Crystal	Space group	Case	Theory	Result
orthorhombic IrNi	Pmmn, No. 59	-	r²SCAN+rVV10	theoretical energy gap 0.00 eV
trigonal GeBi4Te7	P-3m1, No. 164	under +1.5% shear between [1-100] and [0001]	r²SCAN+rVV10	strain energy 0.558 meV per atom; shearing stress (τ) 0.362 GPa